Simulation summary

Formula, System, Method, Shortest bond from adsorbate N to surface Mo [Å], N-H bond length within the adsorbate [Å], N-N bond length within the adsorbate [Å]
NH₂NH(ads) on I-precovered Mo(110) with an I areal density of 6.2 × 10^14 cm⁻², 1.12 nm² cell, rev-vdW-DF2, 2.11, 1.03, 1.44